Simulation summary

DD-PBE0 on HSE06 geometries predicts that C on N's site next to Mg on B's site in BN in F-43m (charge +1, spin 1/2, about C1 symmetry, nucleus: B with 4 N at 1.53 to 1.56 Å, 1.53 Å from the atom with the most spin, mean of 2 alike) (remark: probably depends on the cell's size) has a ¹¹B Fermi contact term A_iso of -15.1 MHz, an axial part b of the boron-11 hyperfine tensor (where A∥ = a + 2b) of 1.71 MHz, a CQ(¹¹B) of -0.30 MHz and a Voronoi spin population of the atom of -0.003 electrons.